Simulation summary

## monoclinic ZrO2, substitutional Tc impurity at the Zr site (Tc_{Zr}), charge 0, spin 3/2, about C1 symmetry, nucleus: Zr with 7 O at 2.05 to 2.26 Å, 3.19 Å from the atom with the most spin
DD-PBE0 on HSE06 geometries results
remark: hardly checked against measurements for such a metal; the isotropic part lacks core polarization
axial ⁹¹Zr hyperfine coupling b (A∥ = a + 2b): -0.61 MHz